a shorted capacitor of wurtzite Al0.67Sc0.33N (0001) between Pt(111) electrodes, 8 cation planes thick, ordered alloy with zigzag chains of the rarer cation, fcc Pt strained to fit the film, abrupt single-domain model, with W in place of the metal of the electrode's first plane at its top interface, polarized toward the top interface, planes counted from the interface that the polarization points away from by r2SCAN+rVV10 (remark: not checked against measurements; an electrode reconstructed) → layer-projected DOS at the Fermi energy, cation layer 7 0.0072 per eV per cation, layer-projected DOS at the Fermi energy, cation layer 8 0.034 per eV per cation